DFT results

We ran r2SCAN+rVV10 on a free-standing Hf0.5Zr0.5O2 slab (parent phase: non-polar orthorhombic Pbcn, orientation: (001), cation layers: 8) (indices in the a, b, c = 5.0, 5.7, 5.2 Å setting, Hf/Zr alternating plane by plane, adsorbate-free) (remark: not checked against measurements; the k-mesh can miss a band edge) and found that its electron affinity (from the bulk band edge, mean of both faces) is 2.40 eV.